InGaZnO4 with an amorphous structure, In atom (with a share of the trapped electrons; neighbours O at 2.13, 2.15, 2.24, 2.31 and 2.52 Å; nearest metal In at 2.87 Å; 5.05 Å from the defect) at interstitial H (charge -1; as a hydroxyl; nearest metals Ga at 2.4 Å, Ga at 2.4 Å, Zn at 2.6 Å, Zn at 3.1 Å and Zn at 3.1 Å) | r²SCAN (remark: a learned potential made the glass; metals trap two of the electrons, and in HSE06 such forms are almost never as stable as charge +1; includes a lasting rearrangement of the glass) | change in atomic-sphere s occupancy Δn_s (same atom, with the defect minus without) 0.09